AgAu3Sn (space group C2/c), (001) surface, 9.7-Å-thick slab by PBEsol (remark: doubtful: the cells may differ in a second way, such as a distortion that only some of them made, so their differences needn't come from the stated change) -> surface energy per unit area 0.68 J/m²
KLiS (space group P6_3/mmc), (11-20) surface, 4.2-Å-thick slab by r2SCAN -> surface energy per unit area 0.46 J/m²